{"compound": "MgO2Zn", "space_group": "R-3m, no. 166", "system": "neutral vacancy on the Zn sublattice (V_Zn), 32-atom supercell", "method": "vdW-DF-C09", "net spin moment of the cell [μB]": 1.979, "largest spin moment on one atom [μB]": 0.287}
{"compound": "wolframite NiO4W", "system": "Ga atom occupying a Ni lattice site (Ga_Ni), 1 out of 4", "method": "rSCAN", "net spin moment of the cell [μB]": 5, "largest spin moment on one atom [μB]": 1.571}